Compound; Space group; Case; Theory; Result; observed
titanite-type CaSi2O5; C2/c; -; DD-PBE0; theoretical lowest direct band-gap energy E_dir 8.486 eV; -
SrAg2SnS4; I222; -2.4% uniaxial strain along [010]; HSE06; theoretical lowest direct band-gap energy E_dir 2.016 eV; -
Bi2CN2O2; No. 164; keeping the Y2CN2O2 lattice; HSE06; theoretical lowest direct band-gap energy E_dir 3.486 eV; -
MgHg2Pb2Se5; No. 119; -; TPSSh; theoretical lowest direct band-gap energy E_dir 1.380 eV; -
Na6Fe2O5; Cm; -; r2SCAN; theoretical lowest direct band-gap energy E_dir 1.756 eV; -
Ir2SbAsS2; No. 4; sheared by +4.5% between the [100] and [010] axes; HSE06; "theoretical lowest direct band-gap energy E_dir 2.351 eV; E_strain 10.32 meV atom⁻¹; τ 4.243 GPa"; -
HfZr2S3Se3; No. 146; uniaxial strain ∥ [11-20]: -1%; HSE06+D3(BJ); theoretical lowest direct band-gap energy E_dir 2.061 eV; -
rock-salt PbTe; -; sheared by +1.2% between the [110] and [001] axes; HSE06; "theoretical lowest direct band-gap energy E_dir 1.176 eV; E_strain 0.242 meV atom⁻¹; τ 0.188 GPa"; unstrained PbTe (rocksalt, Fm-3m): smallest direct gap = 0.32 eV (300 K, direct)
Sc2VAsO8; No. 38; biaxially strained by +2.25% in the (001) plane, cell otherwise fixed; GW (G₀W₀@PBEsol); "theoretical lowest direct band-gap energy E_dir 5.619 eV; median optical transition energy E_med 9.947 eV"; -
Li4SnSiS6; No. 1; uniaxial strain ∥ [100]: +4.5%; HSE06; "theoretical lowest direct band-gap energy E_dir 3.497 eV; median optical transition energy E_med 7.886 eV; E_strain 6.503 meV atom⁻¹; tension-positive uniaxial stress 2.350 GPa"; -
CdBH5; C2/c; -; r2SCAN; theoretical lowest direct band-gap energy E_dir 2.891 eV; -
Cu2ZnCdGa2S6; P1; +2.4% biaxial strain in the (001) plane, other dimensions held; PBEsol; theoretical lowest direct band-gap energy E_dir 0.276 eV; -